Calculated properties

gas-phase dissociation Ni(OH)(Me-amd) → Ni(Me-amd) + OH, Me-amd: N,N'-dimethylacetamidinato by PBE0-D3(BJ)//ωB97X-D3(BJ) (remark: not checked against measurements) => BDE(0 K) 3.88 eV
cubic Ge (Fd-3m), in shear on (111) along [11-2], other stresses relaxed by DFT-r2SCAN => G (small strain) 46 GPa
a-Al2O3 slab with 7.2 surface OH per nm², reaction C4H12NOSi* + H2 → C4H13NOSi + H* at a full inhibitor layer of bis(dimethylamino)dimethylsilane (bound by SiMe2(NMe2)2 + H* → SiC4H12N* + C2H7N; 1.8 per nm²), 1.11 nm² cell, gas at 10 Pa by transition-state theory on rev-vdW-DF2//r2SCAN+rVV10 (remark: r2SCAN+rVV10 missed its lab check on layers' densities and losses; an unconfirmed saddle; one patch of a glass that a learned potential made; the slab has a lower form; with estimated vibrations) => log10 of the net turnover frequency in s⁻¹ at 150 °C, neglecting competing reactions -20.4, log10 of the net turnover frequency in s⁻¹ at 250 °C, neglecting competing reactions -15.8, log10 of the net turnover frequency in s⁻¹ at 350 °C, neglecting competing reactions -12.8, log10 of the net turnover frequency in s⁻¹ at 450 °C, neglecting competing reactions -10.5
bare (100) face of TiN, reaction Mo(NMe2)4 → C8H23MoN4* + H* (by C-H scission, on the surface's metal atoms; Mo(NMe2)4 = tetrakis(dimethylamido)molybdenum) at a full inhibitor layer of acetic acid (bound by AcOH → C2H3O2* + ½ H2; 5.6 per nm²), 1.78 nm² cell, gas at 10 Pa by transition-state theory on optB88-vdW//r2SCAN+rVV10 (remark: not checked against measurements; from a constrained structure, not a true saddle; with estimated vibrations) => log10 of the reaction probability at 250 °C -36.1
H-covered GaN(0001)-2×2 with N adatoms, neutral Sc atom on Ga's site, 1.05 nm² cell by RPBE//r2SCAN+rVV10 (remark: r2SCAN+rVV10 missed its lab check) => segregation energy from the fifth atomic layer to the top atomic layer (a covered site) (negative if favourable) 0.71 eV, segregation energy from the fifth atomic layer to the top atomic layer (a site that bears an adatom) (negative if favourable) -0.62 eV, fifth-to-third atomic layer segregation energy ΔE_seg (negative when energetically favored) -0.66 eV
W (110), bare, MoO2Cl2 adsorbed, 1.13 nm² cell by rev-vdW-DF2//r2SCAN+rVV10 (remark: this method missed its lab check on desorption; the adsorbed molecule has a nearly broken bond) => non-dissociative adsorption energy (negative if bound) -4.60 eV
gas-phase dissociative electron attachment e⁻ + SiMeF2 → SiF2⁻ + CH3 by r2SCAN-D4//ωB97X-D3(BJ) (remark: not checked against measurements) => thermodynamic threshold energy at 0 K 1.44 eV
bare Cu(111), tetrakis(dimethylamido)hafnium adsorbed on a full inhibitor layer of HCOOH (bound by HCOOH → CHO2* + ½ H2; 6.7 per nm²), less one molecule per cell,, 1.48 nm² cell by transition-state theory on optB88-vdW//r2SCAN+rVV10 (remark: not checked against measurements; the inhibitors move aside, over an unknown barrier; with estimated vibrations) => Arrhenius desorption activation energy of the intact molecule at 250 °C 1.67 eV, common logarithm of k_des in s⁻¹ for the molecularly adsorbed species leaving intact at 150 °C 2.4, common logarithm of k_des in s⁻¹ for the molecularly adsorbed species leaving intact at 250 °C 6.2, common logarithm of k_des in s⁻¹ for the molecularly adsorbed species leaving intact at 350 °C 8.8
the gas-phase dissociative electron attachment e⁻ + Pt(OAc)2 → Pt(OAc) + OAc⁻ by ωB97M-V//ωB97X-D3(BJ) (remark: not checked against measurements) => thermodynamic threshold energy at 0 K 1.53 eV
amorphous SiO2 with 4.1 OH per nm², reaction [C4H10O2Si]H* + Ru(EtCp)2 → [C4H10O2Si]Ru(EtCp)* + EtCpH (Ru(EtCp)2 = bis(ethylcyclopentadienyl)ruthenium) at a full inhibitor layer of butyltrihydroxysilane (bound by Si(nBu)(OH)3 + H* → SiC4H11O2* + H2O; 2.8 per nm²), less one molecule per cell,, 1.45 nm² cell by HSE06-D3(BJ)//r2SCAN+rVV10 (remark: not checked against measurements; one patch of a glass that a learned potential made; the slab has a lower form) => reaction energy before product desorption, relative to the separated reactants 0.33 eV
aqueous cleavage of the Si-O bond of Si(OPO(OH)2)(OSiH3)2-OSiH3 (a cluster model of SiO2) by water, 3 further explicit waters, in pure water, associative path by LC-ωPBE-D3(BJ)/SMD//B3LYP-D4 (remark: this method missed its lab check) => complexation free energy at 25 °C (reactant complex minus separated reactants) -20.7 kJ mol⁻¹, Gibbs free energy change at 25 °C from the separated reactants to transition state 1 (Si-O bond-forming step) 24.5 kJ mol⁻¹, relative free energy ΔG of the adduct IM1 at 25 °C (separated reactants taken as zero) 22.0 kJ mol⁻¹, Gibbs free energy change from the isolated reactants to the second transition state (hydrogen transfer) at 25 °C 23.8 kJ mol⁻¹, second-intermediate free energy referenced to the free reactants (adduct, 25 °C) 21.4 kJ mol⁻¹, Int3 adduct free energy vs. free reactants (25 °C) 34.6 kJ mol⁻¹
Rh(MeCp) adsorbed on Rh(111) by RPBE//rev-vdW-DF2 (remark: the same calculation in rev-vdW-DF2 missed its lab check) => reaction energy of formation from solid rhodium, gaseous CH4 and gaseous H2 6.88 eV
second transition state in the aqueous cleavage of the Ge-H bond of GeH(GeH3)F-H (a cluster model of germanium) by HF, 3 further explicit waters, etchant at 1 mol/L, associative path; at this point: Ge-H breaks and H transfer by ωB97M-V/SMD//B3LYP-D4 => Ge-H WBO (bond to leaving group) 0.39, IAO atomic charge at the Ge centre 0.99 e, IAO charge on the leaving H -0.25 e
reaction AlH3(N(CH3)3)* → AlH2(N(CH3)3)* + H* on Al-terminated θ-CuAl2(001) precovered with 2.2 dmap per nm², 1.83 nm² cell, dmap: 1-dimethylamino-2-propoxide by harmonic transition-state theory on optB88-vdW//rev-vdW-DF2 (remark: the same calculation in rev-vdW-DF2 missed its lab check on clean surfaces' barriers; the saddle has no imaginary mode on a rigid slab; the surface itself rearranges; may be too fast, as any rise to the separated fragments isn't counted) => log10 of the unblocked reaction probability per gas-surface encounter at 300 °C (no blocking by the layer) -1.7
4H-SiC(000-1) with single-bilayer steps and hydrogen passivation everywhere but the reaction site, reaction GeH4(g) → GeH3* + H* (dissociative adsorption; GeH3 goes to the C atom and H to the Si atom) at an atom of a step's edge and a top atom bonded to it (bare Si and bare C), 2.62 nm² cell by r2SCAN+rVV10 => d(Ge–C) at the TS (bond formed) 2.71 Å, d(H–Si) at the TS (bond formed) 1.69 Å, transition-state interatomic distance of the Ge–H bond broken in the reaction 1.72 Å, νi(TS), lower bound 199 cm⁻¹
amorphous phase of In-Ga-Zn-O with 2:2:1 cation stoichiometry, O atom (bonded to 1 In, 1 Ga and 1 Zn at 1.89 to 2.07 Å), defect-free, quenched sample 4 by r2SCAN with semicore states (remark: such values missed their lab check; a learned potential made the glass) => ¹⁷O quadrupole coupling C_Q (eQV_zz/h) 3.34 MHz
NiAl(110) with 1.1 Cl per square nanometre adsorbed on its terrace, etch step *AlCl2 + *Cl → AlCl3(g) (the Al is an adatom, and takes Cl from the terrace), 0.92 nm² cell by transition-state theory on rev-vdW-DF2//r2SCAN+rVV10 (remark: not checked against measurements; a higher saddle may lie on the way; the products lie above the transition state) => log10(k [s⁻¹]) of the activated step at 25 °C 9.8, log10(k [s⁻¹]) of the activated step at 250 °C 11.0, log10(k [s⁻¹]) of the activated step at 600 °C 11.7
amorphous In-Ga-Zn oxide (In:Ga:Zn = 2:1:2), Zn atom (bonded to 4 O; 2.71 Å from the defect) at an O vacancy (charge +2; the missing O was bonded to 1 Ga and 3 Zn; nearest metals Ga at 2.1 Å, Zn at 2.2 Å, Zn at 2.3 Å, Zn at 2.7 Å and Zn at 3.2 Å) by DFT-r2SCAN (remark: not checked against measurements; a learned potential made the glass; includes a lasting rearrangement of the glass; without the cell's charged background, about 0.2 eV higher per unit of positive charge; with the core hole its sign may differ) => Zn 1s binding energy shift in the initial-state approximation, relative to the Zn mean in the pristine film 0.69 eV, initial-state Zn 1s core-level binding energy shift relative to the same atom in the defect-free structure 0.39 eV
gaseous SnF4(thf), name: tetrafluoro(tetrahydrofuran)tin by ωB97M-V//ωB97X-D3(BJ) => Sn 5s character of the excess-electron orbital in the fragmented anion 43 %, F 2p character of the excess-electron orbital in the fragmented anion 33 %, Sn 5p character of the excess-electron orbital in the fragmented anion 18 %, fraction of the fragmented anion's excess-electron orbital lying outside the occupied free-atom shells 5 %, RMS radius of the excess-electron orbital in the fragmented anion 1.8 Å
gas-phase reaction [LaI3]2 → 2 LaI3 by a collision-limit estimate on r2SCAN-D4//PBE0-D3(BJ) (remark: not checked against measurements) => log₁₀ of the upper-bound high-pressure-limit rate coefficient in s⁻¹ at 200 °C -0.7, log₁₀ of the upper-bound high-pressure-limit rate coefficient in s⁻¹ at 300 °C 2.9, log₁₀ of the upper-bound high-pressure-limit rate coefficient in s⁻¹ at 400 °C 5.4
surface decomposition of SiIOCH3* to SiOCH3* + I* on the Si termination of NbSi2(10-12) by harmonic transition-state theory on r2SCAN+rVV10//rev-vdW-DF2 (remark: the same calculation in rev-vdW-DF2 missed its lab check on barriers) => log10 of the backward rate constant in site⁻¹ s⁻¹ at 300 °C and unit coverages 3.4
a-InGaO (In:Ga = 2:1), O atom (bonded to 4 In; 4.00 Å from the defect) at interstitial H (charge +1; as a hydroxyl; nearest metals In at 2.6 Å, In at 2.6 Å, In at 2.9 Å, In at 3.2 Å and Ga at 3.4 Å) by DFT-r2SCAN (remark: not checked against measurements; a learned potential made the glass; without the cell's charged background, about 0.2 eV higher per unit of positive charge; with the core hole its sign may differ) => O 1s binding energy shift in the initial-state approximation, relative to the O mean in the pristine film 0.27 eV, initial-state O 1s core-level binding energy shift relative to the same atom in the defect-free structure 0.32 eV
bare Ru(0001), RuO4 adsorbed on a full inhibitor layer of thiophene (bound by thiophene → C4H4S*; 2.5 per nm²), less one molecule per cell,, 1.57 nm² cell by transition-state theory on rev-vdW-DF2//r2SCAN+rVV10 (remark: not checked against measurements; with estimated vibrations) => Arrhenius desorption activation energy of the intact molecule at 250 °C 3.30 eV, common logarithm of k_des in s⁻¹ for the molecularly adsorbed species leaving intact at 150 °C -21.6, common logarithm of k_des in s⁻¹ for the molecularly adsorbed species leaving intact at 250 °C -14.0, common logarithm of k_des in s⁻¹ for the molecularly adsorbed species leaving intact at 350 °C -9.0
isolated system of one neutral cadmium atom and one neutral lanthanum atom, lowest electronic state found, classical scattering by the repulsive part of the potential, by centre-of-mass energy by scalar-relativistic MP2 (remark: not checked against measurements; less sure, as one determinant describes the pair poorly) => diffusion cross-section Q⁽¹⁾ at E = 100 eV 5.62 Å², diffusion cross-section Q⁽¹⁾ at E = 300 eV 3.59 Å², diffusion cross-section Q⁽¹⁾ at E = 1000 eV 2.07 Å², diffusion cross-section Q⁽¹⁾ at E = 3000 eV 1.11 Å²
third transition state in the aqueous cleavage of the Si-O bond of Si(OPO(OH)2)(OSiH3)2-OSiH3 (a cluster model of SiO2) by HF with H3O⁺, 3 further explicit waters, etchant at 1 mol/L, its parts already together, associative path; at this point: Si-O breaks by B3LYP-D4/C-PCM => Si–O distance to the leaving group 2.144 Å, absolute value of the imaginary frequency 70 cm⁻¹
self-trapped holes (a peroxide at charge +2) in amorphous In-Ga-Zn oxide (In:Ga:Zn = 3:1:1), on atoms within a few Å of an O site at the top of the valence band, originally bonded to Zn at 1.87 Å, Ga at 1.92 Å, In at 2.03 Å, Fermi level at the conduction band minimum, against the perfect film by HSE06 (relaxed in HSE06) (remark: a learned potential made the glass; not checked against measurements, and a related check on crystals missed; one site in one model) => E^f (q = +2) 2.18 eV, E^f (q = +1) 1.20 eV
gas-phase dissociation InHMe2⁻ → InMe2 + H⁻ by ωB97M-V//ωB97X-D3(BJ) (remark: not checked against measurements) => D(0 K) 2.56 eV
amorphous phase of In-Ga-Zn-O with 1:3:2 cation stoichiometry, O atom (bonded to 1 In, 2 Ga and 1 Zn; 3.47 Å from the defect) at interstitial H (charge -1; as a hydroxyl; nearest metals Ga at 2.4 Å, Ga at 2.5 Å, Ga at 2.5 Å, Ga at 2.7 Å and In at 3.3 Å) by DFT-r2SCAN (remark: such values missed their lab check; a learned potential made the glass; it may ionize in a larger cell; metals trap two of the electrons, and in HSE06 such forms are almost never as stable as charge +1; the sign means little, as η is near 1) => ¹⁷O quadrupole coupling C_Q (eQV_zz/h) -3.22 MHz, electric field gradient asymmetry parameter 0.94
hexagonal GaN, Ge on the Ga site paired with a vacancy on the Ga sublattice (Ge_Ga–V_Ga), in its lowest form at each charge by DFT-r2SCAN (remark: not checked against measurements) => relaxation volume for q = -2, EF at the VBM 1.5 Å³, defect relaxation volume in charge state -2 at EF = E_CBM -9.9 Å³, strain derivative of the defect formation energy, dE_f/dε, for biaxial tension in the (001) plane, q = -2, EF at the VBM 14 meV/%, strain derivative of the defect formation energy for uniaxial stress along [100] (tensile strain positive), charge state -2, EF at the VBM, minimum over defect orientations 2 meV/%, upper limit over orientations of the formation energy vs. tensile strain slope, uniaxial stress along [100], charge -2, Fermi energy at the valence band edge 6 meV/%
Y-substituted wurtzite GaN (33.3% cation-site substitution), (0001) film at -1% biaxial strain, one quasi-random Ga32Y16N48 cell by r2SCAN+rVV10 => effective coordination number of Ga 4.0, average bond length of Ga 1.967 Å, effective coordination number of Y 4.0, average bond length of Y 2.224 Å, effective coordination number of N 3.6, average bond length of N 2.014 Å
hydrogenated amorphous silicon carbonitride (SiCN:H) with 39% H (modelled as Si36N22C28H54), reaction Si-CH3 + HBr → Si-Br + CH4 of one molecule with one Si-CH3 bond, at one 1.86 Å bond picked as typical, with the attacked Si bonded to 2 N and 2 C, and the leaving C to 3 H and 1 Si at angles of 110°, 110° and 113° to the bond, at the transition state by r2SCAN+rVV10 (remark: the glass is a bond-switching model; the highest of 2 saddles) => magnitude of the imaginary frequency with all other glass atoms fixed 439 cm⁻¹, distance of the departing carbon atom from the attacked silicon atom 2.11 Å, Si–Br_mol distance at the attacked Si 3.90 Å, distance of the transferred hydrogen atom from the molecule's bromine atom 1.95 Å, C···H distance (leaving atom to transferred atom) 1.25 Å
a-C:H (36 at.% H, C96H54), one H2O molecule, at one cell's bottleneck, in a ring of 26 C atoms, centred 1.39 Å from the nearest atom of the undisturbed glass, closest contact H to H 1.83 Å by r2SCAN on r2SCAN+rVV10 geometries (remark: not checked against measurements; the glass is a bond-switching model; for the intact gas, which may also react with the glass) => gas permeation barrier, taken as the maximum insertion energy along the easiest path through the glass with respect to the free gas 1.75 eV, migration barrier from the lowest-energy site to the highest saddle point on the most favorable path through the glass 1.99 eV